According to BEEF-vdW on rescaled rev-vdW-DF2 geometries, one Rh atom filling a single Cu vacancy 1.0 Å beneath the Al-terminated (001) facet of CuAl2 (θ) (remark: the same calculation in rev-vdW-DF2 missed its lab check on pure metals) has a substitution energy (Rh taken from solid Rh, Cu returned to solid Cu) of -1.84 eV and a segregation energy (from the like site 3.5 Å deep, negative if this site is favored) of -0.11 eV. At the BEEF-vdW on rescaled rev-vdW-DF2 geometries level, the Al3Sc(111) slab with one F atom substituted at the Sc site 2.6 Å below its Al/Sc-terminated surface (structural relaxation displaces fluorine from the site) (remark: the same calculation in rev-vdW-DF2 missed its lab check on pure metals) shows a substitution energy (F taken from gaseous HF minus ½ H2, Sc returned to solid Sc) of 1.97 eV and a segregation energy (from the like site 4.9 Å deep, negative if this site is favored) of -0.51 eV. At the rev-vdW-DF2 level, substitutional Pt at the Ti site 1.0 Å below the Si-terminated C54-TiSi2(111) surface (axis convention a < b < c) (remark: this method missed its lab check on pure metals; the clean surface is partly reconstructed) shows a substitution energy (Pt taken from solid Pt, Ti returned to solid Ti) of 0.26 eV and a segregation energy (from the like site 4.7 Å deep, negative if this site is favored) of -1.17 eV. According to RPBE on rescaled rev-vdW-DF2 geometries, the Al-terminated Al3Ti(110) slab with N substituted at one Al site 5.4 Å below the surface (structural relaxation displaces nitrogen from the site) (remark: the same calculation in rev-vdW-DF2 missed its lab check on pure metals) has a substitution energy (N taken from gaseous NH3 minus 3/2 H2, Al returned to solid Al) of 1.86 eV. According to r2SCAN+rVV10 on rescaled rev-vdW-DF2 geometries, substitutional Ta at a site 4.7 Å below the Al(111) surface (remark: the same calculation in rev-vdW-DF2 missed its lab check on pure metals) has a substitution energy (Ta taken from solid Ta, Al returned to solid Al) of -0.95 eV. At the r2SCAN+rVV10 on rescaled rev-vdW-DF2 geometries level, the Al-terminated RuAl(100) slab with Cu substituted at one Al site 2.8 Å below the surface (remark: the same calculation in rev-vdW-DF2 missed its lab check on pure metals) shows a substitution energy (Cu taken from solid Cu, Al returned to solid Al) of 2.27 eV and a segregation energy (from the like site 5.8 Å deep, negative if this site is favored) of -0.23 eV. At the r2SCAN+rVV10 on rescaled rev-vdW-DF2 geometries level, W in place of one Si atom 0.6 Å below the Si-terminated hexagonal MoSi2(10-11) surface (remark: the same calculation in rev-vdW-DF2 missed its lab check on pure metals) shows a substitution energy (W taken from solid W, Si returned to solid Si) of 2.27 eV and a segregation energy (from the like site 4.5 Å deep, negative if this site is favored) of -0.38 eV. At the BEEF-vdW on rescaled rev-vdW-DF2 geometries level, antimony replacing one host atom in the outermost plane of the rhodium (111) surface (remark: the same calculation in rev-vdW-DF2 missed its lab check on pure metals) shows a substitution energy (Sb taken from gaseous SbH3 minus 3/2 H2, Rh returned to solid Rh) of -3.21 eV and a segregation energy (from the like site 4.3 Å deep, negative if this site is favored) of -1.44 eV. At the r2SCAN+rVV10 on rescaled rev-vdW-DF2 geometries level, substitutional C at a lattice site 2.3 Å below the stepped Mo(321) surface (structural relaxation displaces carbon from the site) (remark: the same calculation in rev-vdW-DF2 missed its lab check on pure metals; a host atom moved far off its site) shows a substitution energy (C taken from gaseous CH4 minus 2 H2, Mo returned to solid Mo) of 2.44 eV and a segregation energy (from the like site 4.0 Å deep, negative if this site is favored) of -1.70 eV. According to rev-vdW-DF2, N in place of one Ni atom 0.5 Å below the Ni/Si-terminated NiSi(111) surface (axes b < a < c, N relaxes off the site) (remark: this method missed its lab check on pure metals) has a substitution energy (N taken from gaseous NH3 minus 3/2 H2, Ni returned to ferromagnetic solid Ni) of 0.70 eV and a segregation energy (from the like site 4.0 Å deep, negative if this site is favored) of -1.59 eV. At the rev-vdW-DF2 level, Sb substituting for one Ir atom at a depth of 0.6 Å in Si-terminated IrSi(011) (antimony atom shifts off its nominal site on relaxing, crystal axes b < a < c) (remark: this method missed its lab check on pure metals; metastable, as the impurity lies lower away from the site) shows a substitution energy (Sb taken from gaseous SbH3 minus 3/2 H2, Ir returned to solid Ir) of -1.17 eV. According to RPBE on rescaled rev-vdW-DF2 geometries, the NiAl(110) slab with one Rh atom substituted at the Ni site 4.2 Å below its Al/Ni-terminated surface (remark: the same calculation in rev-vdW-DF2 missed its lab check on pure metals) has a substitution energy (Rh taken from solid Rh, Ni returned to ferromagnetic solid Ni) of -0.67 eV.